Calculations on the gas-phase reaction Zr(NHtBu)(OMe)3 → Zr(NH2)(OMe)3 + Me2C=CH2 with CCSD(T)//PBE0-D3(BJ) (remark: not checked against measurements) yield a reaction enthalpy change, ΔH$_{rxn}$ (298 K) of 72.9 kJ mol⁻¹.
With PBE0-D3(BJ), we obtain for the gas-phase reaction RhCp(chd) + H2 → RhH(chd) + CpH (chd: 1,3-cyclohexadiene) (remark: not checked against measurements) a reaction enthalpy change, ΔH$_{rxn}$ (298 K) of 235.0 kJ mol⁻¹ and a reaction entropy change at 298 K, 1 bar of 70 J/(mol K).
Calculations on the gas-phase oxidative addition MoCp2 + SiH4 → MoH(SiH3)Cp2 with PBE0-D3(BJ)//ωB97X-D3(BJ) (remark: the same calculation in ωB97M-V missed its lab check on transition metals' reaction enthalpies) yield an enthalpy change from reactants to products at 298 K of -146.0 kJ mol⁻¹.
With PW6B95-D3(BJ)//ωB97X-D3(BJ), we obtain for the gas-phase abstraction SiCl(CH3)3 + SiH3 → Si(CH3)3 + SiH3Cl an enthalpy change from reactants to products at 298 K of 35.4 kJ mol⁻¹.
With CCSD(T)//PBE0-D3(BJ), we obtain for the gas-phase reaction BiH2(OEt) → BiH3 + MeCHO (remark: not checked against measurements) a reaction enthalpy change, ΔH$_{rxn}$ (298 K) of 57.5 kJ mol⁻¹.
With PBE0-D3(BJ), we obtain for the gas-phase reaction Al(CH3)I2 → Al(CH3)I + I (remark: not checked against measurements) a molar enthalpy of reaction at 298 K of 332.8 kJ mol⁻¹ and a ΔS at 298 K and 1 bar of 140 J/(mol K).
Calculations on the gas-phase reaction Ir(iPr-amd)(C2H4)2 + H2 → IrH(C2H4)2 + HiPr-amd (iPr-amd: N,N'-diisopropylacetamidinato) with ωB97M(2)//PBE0-D3(BJ) (remark: not checked against measurements) yield a reaction enthalpy change, ΔH$_{rxn}$ (298 K) of 131.2 kJ mol⁻¹.
Calculations on the gas-phase reaction Ti(CH3)2Cp2 → Ti(CH3)Cp2 + CH3 with RPBE//PBE0-D3(BJ) yield a molar enthalpy of reaction at 298 K of 146.7 kJ mol⁻¹.